First-principles data

r2SCAN on HSE06 geometries run on wurtzite GaN (P63mc), Mn on Ga's site, charge +1, spin 3/2, about Cs symmetry finished: net spin on all the Ga atoms = 0.12 electrons, net spin on all the Mn atoms = 2.90 electrons, net spin on all the N atoms = -0.02 electrons